Formula, Symmetry, Theory, Result
monoclinic Ag5Fe4Ga3Se12, C2, r2SCAN, density 5.49 g/cm³; energy above competing phases 35 meV/atom; cohesive energy 3.41 eV/atom
orthorhombic TaNiP, Pnma, PBEsol, shear modulus 107 GPa; Young's modulus 282 GPa